Computed values

Sc9B6N4H4 (#156)
functional: r2SCAN meta-GGA
formation enthalpy: -1.27 eV atom⁻¹

Li10Mg4MoN8 (#119)
functional: HSEsol
theoretical band gap in the presence of spin-orbit coupling: 3.03 eV
ρ: 2.66 g/cm^3
E_hull (compound itself excluded from the hull): 83 meV/atom

FePd5 (010) surface (#65)
functional: r2SCAN meta-GGA
E_surf: 1.64 J/m²

Cs2SnO3 (Cmcm)
functional: the study of doping limits (r²SCAN, against HSE06's band edges)
n-type dopability limit below the conduction-band minimum (CBM): 0.19 eV